Calculated properties

We ran DFT (r2SCAN) on orthorhombic Be5Ge2Si3N10 in Pna21 and found that its theoretical density is 3.97 g/cm^3, its energy relative to the most stable decomposition products is 4 meV per atom and its cohesive energy is 5.57 eV per atom.

When Sc6Zr2C7 in Fm-3m is calculated with DFT (r2SCAN), the theoretical density is 4.27 g/cm^3, the energy relative to the most stable decomposition products is 107 meV per atom, the cohesive energy is 6.54 eV per atom and the electronic density of states at the Fermi level N(EF) is 0.30 per eV per atom.

We ran r2SCAN+U on CaFeO4 in I41/a and found that its theoretical density is 3.61 g/cm^3 and its energy relative to the most stable decomposition products is 243 meV per atom.

We ran DFT (r2SCAN) on tetragonal Pr3Sm2Ge3 in P4/m and found that its theoretical density is 7.11 g/cm^3, its energy relative to the most stable decomposition products is 50 meV per atom and its electronic density of states at the Fermi level N(EF) is 0.72 per eV per atom.

We ran revTPSS on tetragonal TiTaC2 in I41/amd and found that its theoretical density is 9.95 g/cm^3 and its electronic density of states at the Fermi level N(EF) is 0.28 per eV per atom.

We ran DFT (r2SCAN) on orthorhombic Nd2SmPa3O12 in Fddd and found that its theoretical density is 9.02 g/cm^3 and its energy relative to the most stable decomposition products is 20 meV per atom.

When PtTi7O16 in P-42m is calculated with DFT (r2SCAN), the theoretical density is 4.73 g/cm^3, the energy relative to the most stable decomposition products is 52 meV per atom and the cohesive energy is 6.43 eV per atom.

When rhombohedral TlBO2 in R-3 is calculated with DFT (r2SCAN), the theoretical density is 6.03 g/cm^3 and the cohesive energy is 5.41 eV per atom.

When rhombohedral KTiTe2 in R-3m is calculated with r2SCAN+rVV10, the theoretical density is 4.78 g/cm^3 and the cohesive energy is 3.74 eV per atom.

We ran r2SCAN+U+rVV10 on LiCuO2 in P21/m and found that its theoretical density is 4.54 g/cm^3 and its energy relative to the most stable decomposition products is 40 meV per atom.

When orthorhombic LaY2Co in Pnma is calculated with DFT (r2SCAN), the theoretical density is 5.73 g/cm^3 and the cohesive energy is 4.27 eV per atom.

We ran DFT (r2SCAN) on Tl3Cu6Mg16Al7Se32 in P-42m and found that its theoretical density is 4.20 g/cm^3, its energy relative to the most stable decomposition products is 82 meV per atom and its cohesive energy is 3.57 eV per atom.

We ran DFT (r2SCAN) on trigonal Nd2Ti3O9 in P-3c1 and found that its theoretical density is 5.60 g/cm^3 and its energy relative to the most stable decomposition products is 50 meV per atom.

We ran DFT (r2SCAN) on tetragonal SrCa2Br2F4 in I4/mmm and found that its theoretical density is 3.93 g/cm^3, its energy relative to the most stable decomposition products is 48 meV per atom and its cohesive energy is 4.94 eV per atom.

Experimentally, BeSiN2 (wurtzite, P63mc) has a density of 3.24 g/cm³ (X-ray density). When BeSiN2 in Pmc21 is calculated with DFT (r2SCAN), the theoretical density is 3.26 g/cm^3, the energy relative to the most stable decomposition products is -139 meV per atom and the cohesive energy is 5.91 eV per atom.

We ran r2SCAN+rVV10 on CsBaTaO4 in P4/nmm and found that its theoretical density is 7.20 g/cm^3, its energy relative to the most stable decomposition products is 7 meV per atom and its cohesive energy is 6.26 eV per atom.